Calculated properties

Calculations on a silicon substitutional on phosphorus (Si_P) in dittmarite-type KH2CoPO5 (site fraction 1/4) with r²SCAN yield a lattice parameter a of 5.543 Å, a unit cell dimension b of 8.295 Å, a c-axis length of 4.756 Å, a ⟨d_NN⟩ (dopant site, 4-fold coordination) of 1.639 Å and a volume change per atom of -0.115 %.
Calculations on Ca3YNi8 (No. 8) with HSEsol yield a density of states within about 0.4 eV of the Fermi energy of 0.509 states/eV per atom.
With r²SCAN, we obtain for the (10-10) W2Co3Ni3 surface (No. 155) (thickness t = 5.8 Å) a surface energy σ of 2.6 J/m2.
Calculations on neutral hydrogen in an interstitial position (H_i) in Y2RuCoSi2 (No. 115) (supercell size: 24 atoms, reference: pure elements) with WC (remark: doubtful: it includes the strain energy of another functional's geometry) yield an energy of formation of -0.8 eV.
With GGA-PBEsol, we obtain for the (010) Y4CuIn surface (No. 11) (thickness t = 7.0 Å) a work function of 2.7 eV.
Calculations on Y3Cu3AlIn2 (Amm2) with mBEEF yield a calculated E_gap of 0.0 eV.
With GGA-PBEsol, we obtain for MnCuGa (No. 187) a density of states within about 0.2 eV of the Fermi energy of 0.486 states/eV per atom, an average v_F of 4.526 10⁵ m/s, a spin polarization near the Fermi level of -22.56 %, a polycrystalline shear modulus in the Voigt-Reuss-Hill approximation of 71.86 GPa, an E_Hill of 182.7 GPa and an elastic constant C11 of 253.2 GPa.
Calculations on a niobium substitutional on tantalum (Nb_Ta) in CaTaNO2 (No. 140) (site fraction 1/8) with r²SCAN yield a lattice parameter a of 5.460 Å, a c-axis length of 8.149 Å, a ⟨d_NN⟩ (dopant site, 6-fold coordination) of 2.024 Å and a volume change per atom of 0.056 %.